## CH3NC + O → CH2NC + OH reaction with all species adsorbed on Ru(0001)
rev-vdW-DF2 results
d_TS(C-H), breaking bond: 1.49 Å
H-O bond length in the transition state (forming bond): 1.15 Å
magnitude of the TS imaginary frequency with the slab atoms held fixed: 1223 cm⁻¹
Q_ads^TS (Bader, net): -1.16 e
change in forward activation energy on including zero-point energy: -0.13 eV

## single Cu adatom at a B-type step on Cu(111) with W in every other edge site
RPBE results
remark: the same calculation in r2SCAN+rVV10 missed its lab check on metal adatoms; the adatom is partly embedded, or the surface buckles under it; the added element's arrangement is assumed
E_ads at the step foot (vs. free atom, negative = bound): -3.136 eV